Calculated properties

formula	space group	case	theory	remark	result
alpha-Al2O3	#167	substitutional nitrogen impurity at the oxygen site (N_O), charge +2, spin 1/2, about C1 symmetry, nucleus: Al with 5 O at 1.83 to 1.96 Å and 1 N at 2.11 Å, 2.11 Å from the atom with the most spin	DD-PBE0 on HSE06 geometries	-	quadrupole coupling eQVzz/h of ²⁷Al 5.10 MHz; net spin on the atom (in its Voronoi cell) 0.004 electrons
a free-standing (110) film of 4 cation layers cut from cubic (fluorite, Fm-3m) CeO2	-	bare	r²SCAN+rVV10	not checked against measurements	mean bond length of O bound to 3 cations (at the surface) 2.30 Å; mean Bader charge of O bound to 3 cations (at the surface) -1.16 e
amorphous SiO2 with 4.1 OH per nm²	-	C atom (bonded to 2 H, N and C; C-N 1.50 Å, C-C 1.52 Å) of intact adsorbed Hf(NEtMe)4, coverage 0.69 per nm²	r²SCAN ΔSCF on r²SCAN+rVV10 geometries	its lab check passed, but had no case like this; one small patch, and a learned potential made the glass; the surface is metastable, as it has a lower form; at best metastable, as a reacted form is lower	core-level C 1s binding energy (from the vacuum level of the adsorbate-free surface, calibrated to one measured line) 291.46 eV
bixbyite Y2O3	-	substitutional sodium impurity at the yttrium site (Na_Y), Wyckoff 8a site with 6 O neighbours, mean distance 2.28 Å, chemical potentials set to the elemental phases	r²SCAN with HSE06 band edges	not checked against measurements	formation energy with Fermi level in mid gap 6.46 eV; most stable charge with Fermi level in mid gap -2 e
a-InZnO (In:Zn = 1:1)	-	In atom (neighbours O at 2.11, 2.16, 2.20, 2.27 and 2.36 Å; H at 1.96 Å; nearest metal Zn at 3.38 Å; 1.96 Å from the defect) at an O vacancy holding two H (charge +2; as one H on metal and a hydroxyl; the missing O was bonded to 4 In; nearest metals In at 2.0 Å, In at 2.1 Å, In at 2.4 Å, In at 2.6 Å and In at 3.5 Å)	HSE06 on r²SCAN geometries	such values missed their lab check, which had only other elements; a learned potential made the glass	quadrupole coupling C_Q of ¹¹⁵In 201 MHz; field-gradient asymmetry η 0.72
low-density a-InGaZnO4 model with ρ = 5.53 g·cm⁻³	-	In atom (neighbours O at 2.07, 2.15, 2.23, 2.24, 2.25 and 2.34 Å; nearest metal Ga at 3.09 Å; 4.01 Å from the defect) at an O vacancy (charge +1; the missing O was bonded to 2 In and 1 Zn; nearest metals In at 2.1 Å, In at 2.1 Å, Zn at 2.7 Å, Zn at 3.6 Å and Zn at 3.7 Å)	r2SCAN meta-GGA	not checked against measurements; a learned potential made the glass; it may ionize in a larger cell; this method's Ga and In couplings were 30 to 70% too small in two measured radicals; the isotropic part lacks core polarization; this form is never the stable one in HSE06	isotropic ¹¹⁵In hyperfine coupling 77.1 MHz; principal ¹¹⁵In hyperfine value (smallest in size) 76.7 MHz; principal ¹¹⁵In hyperfine value (middle in size) 77.0 MHz; principal ¹¹⁵In hyperfine value (largest in size) 77.5 MHz
cluster of 6 Mo atoms on Al(111)	-	lowest-energy isomer identified, without surface reaction	r²SCAN+rVV10	this method missed its lab check; rests on an intact structure that is metastable against reacting with the surface	binding energy per atom against isolated adatoms (positive if bound) 1.57 eV; energy to detach one atom as an isolated adatom 2.26 eV; energy per atom relative to the bulk metal 1.82 eV; binding energy per atom against free atoms (positive if bound) 4.16 eV; energy to split into adsorbed clusters of 4 and 2 atoms 2.30 eV; energy to split into adsorbed clusters of 3 and 3 atoms 2.05 eV
gas-phase dissociative electron attachment e⁻ + Ti(OMe)3(SMe) → Ti(OMe)3 + SMe⁻	-	-	ωB97M-V//ωB97X-D3(BJ)	not checked against measurements	thermochemical threshold energy at 0 K 0.91 eV
wurtzite AlN with 16.7% Mg and 8.33% Ta on the cation sublattice	-	(0001) film, equibiaxial strain +1%, one SQS realization (Al36Mg8Ta4N48), single polarization domain	DFT (PBEsol)	the same calculation in r2SCAN+rVV10 missed its lab check	piezoelectric constant d33,f of a clamped film (along its normal) 9.46 pm/V
Σ9 (114)[1-10] symmetric tilt grain boundary in bcc Ta	-	-	r²SCAN + Landauer transport	this method missed its lab check; may include another fault beside the boundary; may depend on the cell's size	specific resistance 1.25 fΩ m²; mean electron reflection probability 68.7 %; Landauer conductance per area 0.5484 ×10¹⁵ S/m²
β-Si3N4	-	carbon-carbon pair (C_Si–C_Si), charge -4, C1 but nearly Cs symmetry, local vibrational mode: the 3rd highest of 5 found about its light atoms	RPBE at r²SCAN's lattice	the structure may be metastable in r2SCAN; further local modes may be missing; may lie within the host's longitudinal optical band	harmonic wavenumber 1160 cm-1
HF-promoted Si–N hydrolysis of the silicon nitride model cluster Si(NHSiH3)3-NH2 in water	-	microsolvated by 3 extra waters, 1 mol/L etchant, associative route, not the most favorable path found	LC-ωPBE-D3(BJ)/SMD//B3LYP-D4	this method missed its lab check; ωB97M-V's Si-N barriers are far below those from measured etch rates	Gibbs energy barrier at 25 °C (largest rise from the reactants or any minimum reached first) 81.6 kJ/mol
HBr + S(GeH3)(GeH2OH) → GeH2Br(OH) + SH(GeH3) (in water)	-	1 M in pure H2O, no dissociation, no explicit solvent waters	ωB97M-V/SMD//B3LYP-D4	checked against only a few measurements	Gibbs energy of reaction at 25 °C -38.9 kJ/mol; electronic energy of reaction -33.6 kJ/mol
ferroelectric LiNbO3	R3c	Hf on Li's site, with the pure elements as reservoirs	rev-vdW-DF2 with HSE06 band edges	not checked against measurements	formation energy with Fermi level in mid gap -5.07 eV; most stable charge with Fermi level in mid gap 3 e
H2PO4⁻-assisted Si–O hydrolysis step in the aqueous etching of SiO2 (modeled by the Si(OSiH3)F2-OSiH3 cluster)	-	explicit solvation by 3 further H2O, 1 mol dm⁻³ etchant, by an associative mechanism	ωB97M-V/C-PCM//B3LYP-D4	this method missed its lab check; the change with temperature is unreliable	log10 of the Eyring rate per bond in s⁻¹ (80 °C, 1 mol/L of etchant) 5.6; log10 of the Eyring rate per bond in s⁻¹ (160 °C, 1 mol/L of etchant) 5.1
bare RuAl(110)	-	C atom (in C2H5Ga; bonded to 3 H and C) of reacted GaEt3 (split into C2H5Ga (on Al and Ru) and 2 × C2H5 (on Ru)), coverage 1.00 per nm²	r²SCAN on r²SCAN+rVV10 geometries	other products may be lower	Bader charge of C (ground state) 0.03 e
wurtzite GaN with 16.7% Zn and 8.33% Ta on the cation sublattice	-	fully relaxed, one Ga36Zn8Ta4N48 SQS, lowest unconstrained polarization switching pathway found for 48 f.u.	r²SCAN+rVV10	-	volume per cation site (at the transition state) 23.84 Å³; c/a ratio (at the transition state) 1.634; calculated band gap (at the transition state) 1.75 eV
bare CoSi2(111), ending in a Si-Co-Si trilayer	-	surface Si atom (bonded to 3 Co and 2 Si, and to O of the adsorbate; level with the adsorbate-free surface's top heavy atom) beside reacted acetic acid (split into C2H3O (on Co and Si) and OH (on Si)), coverage 0.91 per nm²	RPBE ΔSCF on r²SCAN+rVV10 geometries	its lab check passed, but had no case like this; other products may be lower	core-level Si 2p3/2 binding energy (from the Fermi level, calibrated to one measured line) 99.74 eV; core-level Si 2p3/2 binding-energy shift (relative to the substrate's own line) 0.25 eV
reaction MoO2I2(g) + 3 BH3(g) → Mo(s) + BHI2(g) + 2 BH2OH(g) + H2(g)	-	-	ωB97M-V with measured sublimation enthalpies	this method missed its lab check	reaction enthalpy at 298 K -5.07 eV
surface step SiHCl(ads) → SiCl(ads) + H(ads) on CsCl-structured RuSi(110) with mixed Ru/Si termination	-	-	harmonic transition-state theory on r²SCAN+rVV10//rev-vdW-DF2	the same calculation in rev-vdW-DF2 missed its lab check on barriers	log10 of the forward rate constant in s⁻¹ (200 °C) 10.4; log10 of the forward rate constant in s⁻¹ (300 °C) 10.9; log10 of the forward rate constant in s⁻¹ (400 °C) 11.3; log10 of the backward rate constant in s⁻¹ (300 °C, per site at unit coverages) 10.0
EI fragmentation CH2FCHF2 + e⁻ → [CH2F]⁺ + CHF2 + 2e⁻ (gas phase)	-	parent molecule: 1,1,2-trifluoroethane	r²SCAN-D4//ωB97X-D3(BJ)	-	thermochemical threshold energy at 0 K 12.89 eV
gas-phase dissociative electron attachment e⁻ + SnCl4(NHMe2) → SnCl4⁻ + HNMe2	-	-	ωB97M-V//ωB97X-D3(BJ)	not checked against measurements	thermochemical threshold energy at 0 K -1.59 eV
aqueous-phase oxidation of Si(SiH3)F2-SiH3 (a model cluster for silicon) by ClO⁻ at the Si-Si bond	-	1 M etchant, +3 explicit H2O, multi-step oxidation	ωB97M-V/SMD//B3LYP-D4	this method missed its lab check; no saddle was found, so a constrained structure stands in for it	Gibbs energy of the first transition state relative to the separated reactants (Si-O forms, 25 °C) 35.7 kJ/mol
4H-SiC	-	vacancy-magnesium pair (V_Si–Mg_Si), 4H polytype, charge +1, spin 3/2, on the quasi-cubic site of Si and the quasi-cubic site of Si, about C1 symmetry, nucleus: C with 3 Si at 1.85 to 1.87 Å and 1 Mg at 2.20 Å, 3.06 Å from the atom with the most spin	DD-PBE0 on HSE06 geometries	a state with opposed spins is lower; the ground state is unsure	isotropic ¹³C hyperfine coupling a 15.7 MHz; axial ¹³C hyperfine coupling b (A∥ = a + 2b) 15.4 MHz; net spin on the atom (in its Voronoi cell) 0.501 electrons